orthorhombic barium strontium oxide (Ba$_{3}$SrO$_{4}$) in Cmmm was studied in MACE-MPA-0 (machine-learned potential), where its Voigt–Reuss–Hill shear modulus equals 38.47 GPa, its VRH Young's modulus equals 97.05 GPa, its Voigt-Reuss-Hill Poisson ratio ν$_{VRH}$ equals 0.261, its longitudinal sound velocity v$_{l}$ (polycrystalline) equals 4.598 km/s, its transverse acoustic velocity v$_{T}$ in polycrystalline form equals 2.613 km/s and its Debye temperature derived from elastic moduli equals 314.7 K.

Ge2ZrF8 in C2/m was studied in r2SCAN+rVV10, where its unit-cell edge length a equals 9.227 Å, its b-axis lattice constant equals 7.262 Å, its lattice constant c equals 5.099 Å, its ρ equals 3.894 g/cc, its average nearest-neighbour interatomic distance equals 1.951 Å and its interaxial angle β in the conventional cell equals 104.2 deg.

A neutral In vacancy (site 1 of 2) in Mg12PtIn3 in P4/mmm (32-atom cell, from the pure elements) was studied in r2SCAN+D3(BJ)+SOC (remark: doubtful: it includes the strain energy of another functional's geometry), where its formation energy equals 1.71 eV.

Within DFT (r2SCAN), triclinic Pd-Fe-Cu-Ni compound PdFe$_{2}$Cu$_{2}$Ni$_{2}$ in P$\bar{1}$ is found to have a DOS within ~0.4 eV of E$_{F}$ of 0.642 states/eV per atom, a spin polarization P close to the Fermi level of -56.28 %, a highest spin magnetic moment among all atomic sites of 3.162 Bohr magnetons and a mixing energy relative to PdCu$_{4}$Ni$_{2}$ and PdFe$_{4}$Ni$_{2}$ in the P$\bar{1}$ structure of 6.732 meV/atom.

Within MACE-MPA-0 (machine-learned potential), $\mathrm{Va_{Hf}}$ (q = 0) in rhombohedral hafnium tantalum vanadium carbide (HfTaVC$_{2}$) in R3m (35-atom supercell, referenced to the pure elements) is found to have a formation energy of 3.50 eV.

Within DFT (r2SCAN), $\mathrm{Sn_{Se}}$ (q = 0) (next to 2 Ge and 1 Sn) in a sheet of Ge$_{6}$SnSe$_{8}$ (supercell of 30 atoms) is found to have an EA of 4.51 eV.

A neutral In vacancy in InSn3Te4 in P4/mmm (32-atom cell) was studied in DFT-PBEsol, where its DOS within ~0.4 eV of E$_{F}$ equals 0.283 states/eV per atom.

$\mathrm{v_{W}}$ (q = 0) in orthorhombic tantalum tungsten selenide (TaWSe$_{4}$) in Pmma (24-atom supercell, referenced to the pure elements) was studied in optB88-vdW (remark: doubtful: it includes the strain energy of another functional's geometry), where its formation energy equals 2.97 eV.

Within r2SCAN+rVV10, $\mathrm{Au_{Si}}$ (site 3 of 3) in HP2-SiS$_{2}$ (substitution level 1/12) is found to have a total spin moment per cell of 1 Bohr magnetons and a highest spin magnetic moment among all atomic sites of 0.208 Bohr magnetons.

Within DFT-PBEsol, Pt substituting for Mg in MgGeP2 in I-42d (1 in 8) is found to have an energy of substitution of 0.90 eV.

A neutral Al-on-Au antisite (5-fold site) in La2IrAu3Al4 in P-4m2 (30-atom cell, from the pure elements) was studied in DFT (r2SCAN), where its formation energy equals 1.12 eV.

W substituting for Si in A15 Mo3Si in Pm-3n (1 in 8) was studied in PET-OMat-S (machine-learned potential), where its energy of substitution equals 1.46 eV.

Within r2SCAN+rVV10, $\mathrm{Zr_{Hf}}$ in tetragonal Hf-Ni-Cu compound HfNi$_{2}$Cu in I4/mmm (substitution level 1/8) is found to have a DOS within ~0.4 eV of E$_{F}$ of 0.386 states/eV per atom.

Within PBEsol+DMFT, a film, in (110) orientation, of Co-Pt compound Co$_{2}$Pt (film thickness ~7 Å, {100}-oriented with respect to the parent cubic axes, Fe in place of the outermost Co) is found to have a largest long-lived d-shell local moment in the paramagnetic state of 2.679 Bohr magnetons and a maximum instantaneous local moment of a d shell of 2.868 Bohr magnetons.

The (100) face of stannite Cu$_{2}$FeSnS$_{4}$ (film thickness 5.4 Å) was studied in DFT-PBEsol (remark: not the ground state), where its DOS within ~0.2 eV of E$_{F}$ equals 0.443 states/eV per atom, its spin polarization P close to the Fermi level equals -0.33 % and its highest spin magnetic moment among all atomic sites equals 2.608 Bohr magnetons.

Within DFT-PBEsol, As substituting for Sb in Cs2TlSb in Imm2 (1 in 9) is found to have an energy of substitution of 0.14 eV.

Within r2SCAN+SOC, BaAg4Sb2 in P42/mnm is found to have an E$_{form}$ of -0.37 eV/atom.

The (110) surface of Ba2CdP2 in Cmc21 (12.9 Å film) was studied in GAM, where its ionization energy equals 2.60 eV.

Within hybrid DFT (HSE06), the (101) face of monoclinic Ba-Mg-In compound Ba$_{5}$Mg$_{4}$In$_{4}$ in C2/m (film thickness 9.4 Å) (remark: doubtful: the cells may differ in a second way, such as a distortion that only some of them made, so their differences needn't come from the stated change) is found to have a work function Φ of 2.27 eV.

Within DFT (r2SCAN), the (100) face of tetragonal Ba-Ir-Pt-Ga compound BaIrPtGa$_{2}$ in P4/nmm (film thickness 8.7 Å) is found to have an average nearest-neighbour interatomic distance of 2.635 Å, a slab thickness between the outermost nuclei of 7.015 Å and a smallest interatomic separation of 2.423 Å.

rhombohedral lithium osmium hydride (Li$_{4}$OsH$_{6}$) in R$\bar{3}$c was studied in hybrid DFT (HSE06), where its theoretical largest energy gap near the Fermi level equals 4.024 eV and its theoretical ε(lowest unoccupied) − ε(highest occupied) equals 4.024 eV.

Within hybrid DFT (HSE06), the (10-11) surface of Li6UO6 in R-3m (10.3 Å film) is found to have a theoretical E$_{gap}$ of 4.15 eV.

The (101) face of scheelite LaNbO$_{4}$ (film thickness 9.7 Å) was studied in DFT-PBEsol, where its surface energy σ equals 0.95 J/m².

The (010) face of monoclinic cesium strontium tin selenide (Cs$_{2}$SrSn$_{2}$Se$_{4}$) in C2/m (film thickness 6.3 Å) was studied in SG4 (remark: doubtful: the cells may differ in a second way, such as a distortion that only some of them made, so their differences needn't come from the stated change), where its EA equals 2.52 eV.